Simulation summary

Compound & Space group & Theory & Elastic Debye temperature [K] \\
\hline
monoclinic ordered InSb$_{0.75}$P$_{0.25}$ & Cm & DFT (PBEsol) & 205.5 \\
Rb2TiF4Cl2 & C2/m & DFT (PBEsol) & 184.4 \\